{"compound": "A-type La2O3", "system": "defect pair of Ge substituting for La and an O vacancy defect, charge -1, on the O site with 4 La at 2.37 to 2.45 Å", "method": "r2SCAN", "atoms-in-molecules (AIM) charge of one lanthanum atom 3.4 Å from the defect's center [e]": 2.08, "O QTAIM charge (single atom, 3.4 Å from the defect centre, lower-valued of 2 site types there) [e]": -1.45, "Bader charge on a single O atom at 3.4 Å from the defect centre, the higher of 2 distinct values there [e]": -1.39, "O Bader charge averaged over 2 atoms located 3.5 Å from the center of the defect [e]": -1.35, "atoms-in-molecules (AIM) charge of one oxygen atom 3.6 Å from the defect's center [e]": -1.39, "atoms-in-molecules (AIM) charge of one lanthanum atom 3.9 Å from the defect's center [e]": 2.08}